First-principles data

Ru3Rh [#187], Co-on-Rh substitution (site 2 of 2), 11.1% Co; DFT-r2SCAN; electronic DOS in a window of about ±0.4 eV centered on the Fermi energy: 0.903 states/eV per atom; spin polarisation near the Fermi level: 1.23 %; largest local magnetic moment (spin contribution): 1.874 μ_B